[HSE06] monoclinic ZrO2 (P21/c), Cl on O's site, charge +2, spin 1/2, on the O site with 3 Zr at a mean 2.09 Å, about C1 symmetry, nucleus: Zr with 6 O at 2.03 to 2.20 Å and 1 Cl at 2.48 Å, 4.2 Å from the atom with the most spin (remark: this charge is never the stable one; the isotropic part lacks core polarization): ⁹¹Zr anisotropic hyperfine coupling constant b (A∥ = a + 2b) = -0.13 MHz